Simulation summary

| Formula | Symmetry | Method | Spin splitting at the conduction edge in HSE06 [meV] | Rashba coefficient of the conduction edge in HSE06 [eV Å] | Share of the conduction edge's spins on one axis in HSE06 [%] | Overall share of the conduction edge's spins on one axis in HSE06 [%] | Valley splitting of the valence edge in HSE06 [meV] | Excess of the least direct gap over the band gap with spin-orbit coupling in HSE06 [eV] |
|---|---|---|---|---|---|---|---|---|
| ZnGa2SiSb4 | I-42m | HSE06 with spin-orbit coupling | 6 | 0.35 | 59 | 50 | 0.000 | 0.21 |